Simulation summary

crystal & space group & system & theory & result \\
\hline
CaTiBr$_5$ & C2/c, no. 15 & - & PBEsol+DMFT & largest long-lived d-shell local moment in the paramagnetic state 1.019 Bohr magnetons; instantaneous d-shell moment (maximum over sites) 1.447 Bohr magnetons \\
V$_2$TiSi$_2$C$_5$ & P3m1, no. 156 & - & PBEsol+DMFT & largest long-lived d-shell local moment in the paramagnetic state 0.245 Bohr magnetons; instantaneous d-shell moment (maximum over sites) 1.696 Bohr magnetons; QP mass enhancement 1.186 \\
cubic CaVO3 & Pm-3m & - & PBEsol+DMFT & largest long-lived d-shell local moment in the paramagnetic state 0.366 Bohr magnetons; instantaneous d-shell moment (maximum over sites) 1.571 Bohr magnetons; QP mass enhancement 1.593 \\
NbGeO4 & Cmmm & - & PBEsol+DMFT & largest long-lived d-shell local moment in the paramagnetic state 0.166 Bohr magnetons; instantaneous d-shell moment (maximum over sites) 1.432 Bohr magnetons; QP mass enhancement 1.151 \\
RuCoPtPd & Pmmm, no. 47 & lattice fixed to that of FeCoPtPd & PBEsol+DMFT & largest long-lived d-shell local moment in the paramagnetic state 0.874 Bohr magnetons; instantaneous d-shell moment (maximum over sites) 1.663 Bohr magnetons; QP mass enhancement 1.770 \\
Y2Mo2O7 & Fd-3m & at 5 GPa & PBEsol+DMFT & largest long-lived d-shell local moment in the paramagnetic state 1.638 Bohr magnetons; instantaneous d-shell moment (maximum over sites) 2.131 Bohr magnetons; QP mass enhancement 3.872 \\
NiGa$_2$P$_3$ & Cm, no. 8 & - & PBEsol+DMFT & largest long-lived d-shell local moment in the paramagnetic state 0.127 Bohr magnetons; instantaneous d-shell moment (maximum over sites) 1.063 Bohr magnetons; QP mass enhancement 1.166 \\
Co2Cu2NiAg & Amm2 & - & PBEsol+DMFT & largest long-lived d-shell local moment in the paramagnetic state 1.453 Bohr magnetons; instantaneous d-shell moment (maximum over sites) 1.780 Bohr magnetons; QP mass enhancement 5.183 \\
Ti₂SiPTe₂ & P4̄m2 & - & PBEsol+DMFT & largest long-lived d-shell local moment in the paramagnetic state 0.094 Bohr magnetons; instantaneous d-shell moment (maximum over sites) 1.611 Bohr magnetons; QP mass enhancement 1.126 \\
BaCrS$_2$ & P4/nmm, no. 129 & +1.5% (001) biaxial strain & PBEsol+DMFT & largest long-lived d-shell local moment in the paramagnetic state 3.771 Bohr magnetons; instantaneous d-shell moment (maximum over sites) 3.917 Bohr magnetons \\
CuW3 & Immm & on the lattice of TiW3 & PBEsol+DMFT & largest long-lived d-shell local moment in the paramagnetic state 0.009 Bohr magnetons; instantaneous d-shell moment (maximum over sites) 0.476 Bohr magnetons; QP mass enhancement 1.002 \\
Fe$_5$Co$_6$In & Immm, no. 71 & biaxially strained by +1.6% in the (001) plane, cell otherwise fixed & PBEsol+DMFT & largest long-lived d-shell local moment in the paramagnetic state 2.505 Bohr magnetons; instantaneous d-shell moment (maximum over sites) 2.732 Bohr magnetons \\
Zr3Co2In3 & P-62m & - & PBEsol+DMFT & largest long-lived d-shell local moment in the paramagnetic state 0.177 Bohr magnetons; instantaneous d-shell moment (maximum over sites) 1.467 Bohr magnetons; QP mass enhancement 1.202 \\
Mn2Fe3Co2 & I4mm & - & PBEsol+DMFT & largest long-lived d-shell local moment in the paramagnetic state 1.278 Bohr magnetons; instantaneous d-shell moment (maximum over sites) 2.192 Bohr magnetons; QP mass enhancement 2.104 \\
MgLaNi$_2$As$_2$ & P-3m1, no. 164 & - & PBEsol+DMFT & largest long-lived d-shell local moment in the paramagnetic state 0.073 Bohr magnetons; instantaneous d-shell moment (maximum over sites) 0.940 Bohr magnetons; QP mass enhancement 1.255 \\
FePd$_2$Ni & P2/m, no. 10 & under 12 GPa & PBEsol+DMFT & largest long-lived d-shell local moment in the paramagnetic state 2.766 Bohr magnetons; instantaneous d-shell moment (maximum over sites) 2.916 Bohr magnetons \\
L12 Ni$_3$Sn & - & - & PBEsol+DMFT & largest long-lived d-shell local moment in the paramagnetic state 0.093 Bohr magnetons; instantaneous d-shell moment (maximum over sites) 0.986 Bohr magnetons; QP mass enhancement 1.605 \\
SrPdFeAs$_2$ & F222, no. 22 & +2.4% strain applied along the [001] axis & PBEsol+DMFT & largest long-lived d-shell local moment in the paramagnetic state 1.914 Bohr magnetons; instantaneous d-shell moment (maximum over sites) 2.384 Bohr magnetons \\
MgTaRu$_2$ & Fm-3m, no. 225 & - & PBEsol+DMFT & largest long-lived d-shell local moment in the paramagnetic state 0.044 Bohr magnetons; instantaneous d-shell moment (maximum over sites) 1.416 Bohr magnetons; QP mass enhancement 1.092 \\
IrRhZnAl & P4$_2$/mmc, no. 131 & - & PBEsol+DMFT & largest long-lived d-shell local moment in the paramagnetic state 0.000 Bohr magnetons; instantaneous d-shell moment (maximum over sites) 1.100 Bohr magnetons; QP mass enhancement 1.042 \\
ZrCo2Sb2 & P-3m1 & - & PBEsol+DMFT & largest long-lived d-shell local moment in the paramagnetic state 0.190 Bohr magnetons; instantaneous d-shell moment (maximum over sites) 1.393 Bohr magnetons; QP mass enhancement 1.354 \\
La$_2$Ni$_4$CoSi$_3$ & P-4m2, no. 115 & +3.6% shear, axes [100] and [001] & PBEsol+DMFT & largest long-lived d-shell local moment in the paramagnetic state 1.444 Bohr magnetons; instantaneous d-shell moment (maximum over sites) 1.798 Bohr magnetons \\
SrCaCo$_4$N$_4$ & I422, no. 97 & - & PBEsol+DMFT & largest long-lived d-shell local moment in the paramagnetic state 0.100 Bohr magnetons; instantaneous d-shell moment (maximum over sites) 1.502 Bohr magnetons; QP mass enhancement 1.345 \\
Cr & Fm-3m & - & PBEsol+DMFT & largest long-lived d-shell local moment in the paramagnetic state 0.420 Bohr magnetons; instantaneous d-shell moment (maximum over sites) 2.045 Bohr magnetons; QP mass enhancement 1.413 \\
Mn$_2$Ni$_2$Al$_7$ & C2/m, no. 12 & - & PBEsol+DMFT & largest long-lived d-shell local moment in the paramagnetic state 0.516 Bohr magnetons; instantaneous d-shell moment (maximum over sites) 1.980 Bohr magnetons; QP mass enhancement 1.442 \\
Sb$_4$MnSe$_8$ & R-3m, no. 166 & - & PBEsol+DMFT & largest long-lived d-shell local moment in the paramagnetic state 4.059 Bohr magnetons; instantaneous d-shell moment (maximum over sites) 4.149 Bohr magnetons \\
Ni$_2$Au & P-3m1, no. 164 & - & PBEsol+DMFT & largest long-lived d-shell local moment in the paramagnetic state 0.431 Bohr magnetons; instantaneous d-shell moment (maximum over sites) 1.035 Bohr magnetons; QP mass enhancement 3.008 \\
MnAg2 & Pnma & - & PBEsol+DMFT & largest long-lived d-shell local moment in the paramagnetic state 3.791 Bohr magnetons; instantaneous d-shell moment (maximum over sites) 3.871 Bohr magnetons \\
paramontroseite VO$_2$ & - & -2% strain applied along the [001] axis & PBEsol+DMFT & largest long-lived d-shell local moment in the paramagnetic state 0.707 Bohr magnetons; instantaneous d-shell moment (maximum over sites) 1.586 Bohr magnetons; QP mass enhancement 2.124 \\
Mo$_3$Cr$_2$C$_2$N$_3$ & I4mm, no. 107 & - & PBEsol+DMFT & largest long-lived d-shell local moment in the paramagnetic state 2.849 Bohr magnetons; instantaneous d-shell moment (maximum over sites) 3.080 Bohr magnetons \\
Cr2MoVN4 & P-6m2 & - & PBEsol+DMFT & largest long-lived d-shell local moment in the paramagnetic state 0.605 Bohr magnetons; instantaneous d-shell moment (maximum over sites) 1.978 Bohr magnetons; QP mass enhancement 1.647 \\
D022 VPt3 & I4/mmm & - & PBEsol+DMFT & largest long-lived d-shell local moment in the paramagnetic state 0.608 Bohr magnetons; instantaneous d-shell moment (maximum over sites) 1.953 Bohr magnetons; QP mass enhancement 1.370 \\